First-principles data

With r²SCAN, we obtain for monoclinic Ba4Sr2Ca3 (C2/m) a shortest distance between two atoms of 4.033 Å. Calculations on a (10-10)-cut slab of Ti2ZnN (~13 Å thick, outermost Ti replaced by Cr) with r²SCAN yield a density of states within about 0.2 eV of the Fermi level of 0.557 states/eV per atom, a spin polarisation near the Fermi level of 20.95 % and a largest spin moment on one atom of 2.969 μB. Calculations on triclinic ordered MgAl0.5Ga1.5S2Se2 (P1) with TASK yield a mean electron effective mass of 0.40 m_e. Calculations on a tellurium-for-scandium substitution in thortveitite-type Sc2Si2O7 (1 in every 8 substituted) with HSE yield a calculated widest gap near the Fermi level of 1.893 eV, a calculated gap between filled and empty levels of 1.893 eV, a net spin moment of the cell of 1 μB and a largest spin moment on one atom of 0.300 μB. Calculations on a chlorine-for-bromine substitution in trigonal Ba2H3Br (P-3m1) (1 in every 9 substituted) with HSE yield a calculated widest gap near the Fermi level of 3.140 eV and a calculated gap between filled and empty levels of 3.140 eV. With HISS, we obtain for monoclinic ordered In0.2Ga0.4Al0.4P(010) surface (Cm) (t_film = 3.9 Å) (remark: doubtful: it includes the strain energy of another functional's geometry) a surface energy of 0.74 J/m2. Calculations on monoclinic ordered Hg0.4Zn0.6Se (Cm) with HSE yield a calculated widest gap near the Fermi level of 0.700 eV and a calculated gap between filled and empty levels of 0.700 eV. Calculations on La substituting for Ba (site 1 of 2) in BaAlGe (P63/mmc) (1 in 16) with r²SCAN yield a lattice constant a of 4.346 Å, a lattice constant c of 20.64 Å, a mean distance from the doped site to its 12 nearest neighbours of 3.485 Å and a change in volume per atom of -1.107 %. Calculations on K2AcLaS4 (P2/m) with DD-r²SCANH yield a calculated widest gap near the Fermi level of 4.463 eV and a calculated gap between filled and empty levels of 4.463 eV. Calculations on cubic Mg6Ga2N(111) surface (Fm-3m) (t_film = 14.9 Å) with MS-PBEl yield a work function of 3.84 eV. Calculations on tetragonal LiCdPSe4(100) surface (I-4) (t_film = 6.2 Å) with r²SCAN yield an electron affinity of 3.81 eV. Calculations on cubic K2Po (Fm-3m) with GGA-PBEsol yield a shear modulus (Hill average) of 6.01 GPa, a Young's modulus (Hill average) of 15.55 GPa, an elastic constant C11 of 21.08 GPa, an elastic constant C12 of 8.30 GPa and an elastic constant C44 of 5.77 GPa. Calculations on the (0001) surface of Al (R-3m) (14.0 Å film) with vdW-DF-cx (remark: doubtful: it includes the strain energy of another functional's geometry) yield a surface energy of 0.99 J/m2. Experiment gives Al (fcc, Fm-3m) a mean surface energy of 1.1 J/m². Calculations on monoclinic Ba2VSeS3 (P21) with r²SCAN yield a volume of 28.4 Å³/atom. Calculations on tetragonal YHf2Rh3(101) surface (P4/mmm) (t_film = 9.2 Å) with r²SCAN+SOC yield a density of states within about 0.2 eV of the Fermi level of 0.702 states/eV per atom. With GGA-PBEsol, we obtain for monoclinic ScNbO4(110) surface (C2/c) (t_film = 9.0 Å) an electron affinity of 3.02 eV. Calculations on Te substituting for I (next to 1 Bi, 4 I, 4 O and 4 Y) in a sheet of YBiO2I2 (1 in 8) with r²SCAN+D3(BJ) (remark: doubtful) yield a net spin moment of the cell of 0.333 μB and a largest spin moment on one atom of 0.207 μB. Calculations on a rubidium-for-barium substitution (6-fold site) in monoclinic Ba3Mg2As4 (C2/m) (1 in every 12 substituted) with GGA-PBEsol yield a substitution energy of 1.79 eV. With HLE16, we obtain for MgGeF4 (P1) (remark: doubtful) a hole mass (harmonic mean over directions) of 4.747 m_e. Calculations on a germanium-for-tin substitution (6-fold site) in orthorhombic CaSn2O4 (Imma) (1 in every 8 substituted) with rSCAN (remark: doubtful: it includes the strain energy of another functional's geometry) yield a substitution energy of 0.16 eV. With MACE-MPA-0 (machine-learned potential), we obtain for orthorhombic Zr3Pt2PdAlIn2 (Amm2) a formation energy of -0.83 eV/atom. Calculations on anticotunnite Li2O(001) surface (t_film = 14.6 Å) with r²SCAN yield a surface energy of 0.72 J/m2. With HSE, we obtain for neutral antisite rhodium on the silicon sublattice (9-fold site) in hexagonal HfRh6Si4 (P-6m2) (cell size N_atoms = 33) a density of states within about 0.4 eV of the Fermi level of 0.382 states/eV per atom. With r²SCAN, we obtain for a neutral Hg-on-Cu antisite in AgCuHgSnTe4 (I-4) (32-atom cell, from the pure elements) (remark: doubtful) a formation energy of 0.26 eV. With HSE, we obtain for a two-dimensional crystal of InCrS3 an electron affinity of 4.71 eV. Calculations on tetragonal ScTiCo2 (P4/mmm) with PET-OMat-S (machine-learned potential) yield a formation energy of -0.39 eV/atom. Calculations on a neutral missing scandium atom (site 2 of 3) in tetragonal YSc3Cu4 (P4/mmm) (32-atom supercell, referenced to the pure elements) with PET-MAD-S 1.6 (machine-learned potential) yield a formation energy of 1.88 eV. With r²SCAN+SOC, we obtain for tetragonal CuAuLi8 (I41/a) a density of states within about 0.4 eV of the Fermi level of 0.338 states/eV per atom and an energy of mixing from AuLi4 and CuLi4 in the I4/m structure of 0.412 meV/atom. Calculations on Bi substituting for Ti in TiSi2 (P3212) (1 in 9) with HSE yield a substitution energy of 5.50 eV. With r²SCAN, we obtain for tetragonal Cs2InCl5 (I4mm) a calculated widest gap near the Fermi level of 4.115 eV and a calculated gap between filled and empty levels of 4.115 eV. With PET-MAD-S 1.6 (machine-learned potential), we obtain for rhombohedral ordered LaIn0.25Ga0.75 (R-3m) an elastic constant C44 of 9.88 GPa, a Poisson's ratio (Hill average) of 0.394, a longitudinal speed of sound in a polycrystal of 3.076 km/s, a transverse speed of sound in a polycrystal of 1.289 km/s and an elastic Debye temperature of 143.6 K. With r²SCAN+SOC, we obtain for a neutral In vacancy (next to 4 In, 7 Mg and 1 Zn) in Mg4ZnIn5 (P-1) (30-atom cell, from the pure elements) (remark: doubtful: it includes the strain energy of another functional's geometry) a formation energy of 0.67 eV.